First-principles data

At the PBE level, a (001)-oriented surface of ε-Au<sub>3</sub>In (10.3 Å thick) (remark: doubtful: it includes the strain energy of another functional's geometry) shows a surface energy σ of 0.5 J/m2.
At the r2SCAN+SOC level, cubic Mn<sub>3</sub>IrN (Pm-3m, #221) (remark: doubtful) shows a density of states within about 0.4 eV of the Fermi energy of 1.250 states/eV per atom.